First-principles data

At the r2SCAN level, the magnesium cadmium sulfide MgCd₂S₃ (No. 44) shows a percent change of axes for 1 percent of volume (a) of 0.32, a percent change of axes for 1 percent of volume (b) of 0.33 and a percent change of axes for 1 percent of volume (c) of 0.35.
At the r2SCAN level, Ca2HfO4 (Pbam) shows a percent change of axes for 1 percent of volume (a) of 0.29, a percent change of axes for 1 percent of volume (b) of 0.47 and a percent change of axes for 1 percent of volume (c) of 0.25.
According to r2SCAN, intermetallic CaIn (No. 139) has a percent change of axes for 1 percent of volume (a) of 0.32 and a percent change of axes for 1 percent of volume (c) of 0.35.
At the r²SCAN+U level, alpha-iron(II) sulphate (No. 63) shows a percent change of axes for 1 percent of volume (a) of 0.05, a percent change of axes for 1 percent of volume (b) of 0.37 and a percent change of axes for 1 percent of volume (c) of 0.59.
According to r2SCAN, Sn₂(PO₄)Cl (stannous chlorophosphate) (No. 40) has a percent change of axes for 1 percent of volume (a) of 0.62, a percent change of axes for 1 percent of volume (b) of 0.09 and a percent change of axes for 1 percent of volume (c) of 0.29.
According to r²SCAN+rVV10, HfTe₅ (hafnium pentatelluride) (No. 63) has a percent change of axes for 1 percent of volume (a) of 0.15, a percent change of axes for 1 percent of volume (b) of 0.64 and a percent change of axes for 1 percent of volume (c) of 0.21.
At the r²SCAN+rVV10 level, Mg2Al2Te2S3 (P-3m1) shows a percent change of axes for 1 percent of volume (a) of 0.22 and a percent change of axes for 1 percent of volume (c) of 0.56.
According to r2SCAN, Cu₄CdZnSn₂S₈ (No. 111) has a percent change of axes for 1 percent of volume (a) of 0.33 and a percent change of axes for 1 percent of volume (c) of 0.34.
According to r2SCAN, Lu2Ge2O7 (P41212) has a percent change of axes for 1 percent of volume (a) of 0.34 and a percent change of axes for 1 percent of volume (c) of 0.33.
According to r2SCAN, the chromium germanide Cr₅Ge₃ (No. 140) has a percent change of axes for 1 percent of volume (a) of 0.30 and a percent change of axes for 1 percent of volume (c) of 0.39.
At the r2SCAN level, NbCuGa2 (P4/mmm) shows a percent change of axes for 1 percent of volume (a) of 0.35 and a percent change of axes for 1 percent of volume (c) of 0.30.
At the r2SCAN level, the titanium oxide Ti₃O (No. 149) shows a percent change of axes for 1 percent of volume (a) of 0.35 and a percent change of axes for 1 percent of volume (c) of 0.30.